HSE predicts that Sr<sub>2</sub>MnZnO<sub>2</sub>Te<sub>2</sub> in Cm has an E<sub>f</sub> of -1.79 eV per atom.
PET-MAD-S 1.6 (machine-learned potential) gives yttrium orthoaluminate in Imma (-2% uniaxial strain along [100]) a strain energy of 4.710 meV per atom and an applied uniaxial stress (σ > 0 for tension) of -7.574 GPa.
PET-OMAD-S (machine-learned potential) gives B<sub>6</sub>As<sub>5</sub>N in P31m an E<sub>f</sub> of -0.05 eV per atom.
PET-OMat-S (machine-learned potential) predicts that ZrSi2CGe2 in Imm2 (-1.5% biaxial strain in the (100) plane) has a strain energy of 4.403 meV per atom and an average in-plane normal stress (+ tensile, − compressive) of -2.431 GPa.
PET-MAD-S 1.6 (machine-learned potential) predicts that CaAuAs in P-6m2 (remark: without LO-TO splitting) has a highest phonon wavenumber at q = 0 (without LO–TO splitting) of 165 cm-1.
MS2 predicts that GeSiCSn in P3m1 (at 15 GPa) has a D(E) averaged from about 0.2 eV below to about 0.2 eV above E<sub>F</sub> of 0.024 states/eV per atom.
r2SCAN-L gives Ge3Si in P-4m2 (+3% uniaxial strain along [001], other dimensions held) a calculated lowest direct bandgap of 0.600 eV.
EAM (force field) gives TaMo<sub>7</sub> in Im-3m an incompressibility of 258 GPa.